First-principles data

When an O atom (bonded to 1 In and 3 Zn; 2.99 Å from the defect) at interstitial H (charge -1; as a hydroxyl; nearest metals Zn at 2.5 Å, Zn at 2.5 Å, Zn at 2.6 Å, Zn at 2.6 Å and In at 2.7 Å) in amorphous In-Zn oxide (In:Zn = 1:2) is calculated with LAK on r²SCAN geometries (remark: such values missed their lab check; a learned potential made the glass; it may ionize in a larger cell; metals trap two of the electrons, and in HSE06 such forms are almost never as stable as charge +1), the oxygen-17 quadrupolar coupling C_Q is -1.55 MHz.
When an O atom (bonded to 1 In and 3 Zn; to 1 In and 4 Zn without the defect; 3.70 Å from the defect) at interstitial H (charge -1; as a hydroxyl; nearest metals In at 2.5 Å, Zn at 2.6 Å, Ga at 2.6 Å, In at 2.6 Å and In at 3.0 Å) in amorphous In-Ga-Zn oxide (In:Ga:Zn = 2:1:1) is calculated with HSE06 on r²SCAN geometries (remark: such values missed their lab check; a learned potential made the glass; it may ionize in a larger cell; metals trap two of the electrons, and in HSE06 such forms are almost never as stable as charge +1; includes a lasting rearrangement of the glass), the oxygen-17 quadrupolar coupling C_Q is 2.08 MHz.
When an O atom (bonded to 4 In; 3.46 Å from the defect) at an O vacancy (charge +2; the missing O was bonded to 1 In and 2 Zn; nearest metals Zn at 2.2 Å, In at 2.4 Å, Zn at 3.0 Å, Ga at 3.1 Å and Ga at 3.2 Å) in underdense amorphous InGaZnO₄ of density 5.24 g/cm³ is calculated with LAK on r²SCAN geometries (remark: such values missed their lab check; a learned potential made the glass), the oxygen-17 quadrupolar coupling C_Q is -2.48 MHz.
We ran r2SCAN on an O atom (bonded to 2 In and 1 Zn; to 2 In and 2 Zn without the defect; 2.41 Å from the defect) at an O vacancy holding two H (charge 0; as two H on metals; the missing O was bonded to 1 In and 3 Zn; nearest metals Zn at 1.8 Å, In at 2.1 Å, Zn at 2.1 Å, Zn at 2.6 Å and Zn at 3.5 Å) in amorphous In-Ga-Zn oxide (In:Ga:Zn = 1:1:2) (remark: such values missed their lab check; a learned potential made the glass) and found that its oxygen-17 quadrupolar coupling C_Q is 3.96 MHz and its ηQ is 0.35.